First-principles data

| Crystal | Symmetry | Method | Result |
|---|---|---|---|
| IrMoRhRu | No. 47 | DFT (r2SCAN) | molybdenum 4d density of states at the Fermi energy per eV per molybdenum atom 0.66; ruthenium 4d density of states at the Fermi energy per eV per ruthenium atom 0.61; rhodium 4d density of states at the Fermi energy per eV per rhodium atom 0.36; iridium 5d density of states at the Fermi energy per eV per iridium atom 0.42 |
| MgPtTaO6 | P42nm | DFT (r2SCAN) | platinum 5d density of states at the Fermi energy per eV per platinum atom 0.77; tantalum 5d density of states at the Fermi energy per eV per tantalum atom 0.059; oxygen 2p density of states at the Fermi energy per eV per oxygen atom 0.26 |